Simulation summary

* La at the Cu/TiN coincidence phase boundary with (111) planes facing each other and N-terminated TiN, lowest-energy site, one solute atom per 0.66 nm², 4:3 surface unit cell match, twist angle 30°, TiN strain -2.4% and -2.4%: DFT (r2SCAN) (remark: an idealized interface, with no sites tried inside the TiN; the two sides sheared, so it depends on the coverage) d_min(La-N) at the La solute 2.34 angstrom, d_min(La-Cu) at the La solute 2.64 angstrom, d_min(La-Ti) at the La solute 3.18 angstrom, atoms-in-molecules (AIM) charge of the La solute atom 1.44 e, site volume of the La solute from Voronoi tessellation 13.1 Å^3